First-principles data

PBE0-D3(BJ) predicts that the gas-phase reaction InH2Cl → InH2 + Cl has an In-Cl internuclear distance to the outgoing ligand in the undissociated reactant of 2.345 angstrom, a total Wiberg-Mayer bond order to the leaving ligand of 0.90, a compliance-based force constant of the bond that breaks of 194 N/m, a QTAIM charge of the leaving ligand in the reactant of -0.63 e and an electronic bond dissociation energy without fragment relaxation of 424 kJ/mol.
PBE0-D3(BJ) gives the gas-phase reaction In(SiH3)Cl2 → In(SiH3)Cl + Cl an In-Cl internuclear distance to the outgoing ligand in the undissociated reactant of 2.328 angstrom, a total Wiberg-Mayer bond order to the leaving ligand of 0.90, a compliance-based force constant of the bond that breaks of 201 N/m, a QTAIM charge of the leaving ligand in the reactant of -0.60 e and an electronic bond dissociation energy without fragment relaxation of 390 kJ/mol.
PBE0-D3(BJ) predicts that the gas-phase reaction InCl2(NEtMe) → InCl(NEtMe) + Cl has an In-Cl internuclear distance to the outgoing ligand in the undissociated reactant of 2.322 angstrom, a total Wiberg-Mayer bond order to the leaving ligand of 0.88, a compliance-based force constant of the bond that breaks of 207 N/m, a QTAIM charge of the leaving ligand in the reactant of -0.59 e and an electronic bond dissociation energy without fragment relaxation of 389 kJ/mol.